Calculated properties

[HSE06 hybrid DFT] V_O + F near the interface of a-Al2O3 on a-SiO2, 2.6 Å deep in a-Al2O3, measured from interface 1 (remark: one site in one model; the glass itself may hold the carrier; includes a wider rearrangement of the stack; this method missed its lab check): thermodynamic charge-state transition energy (+1/-1) measured from the valence band top of amorphous Al2O3 = 4.64 eV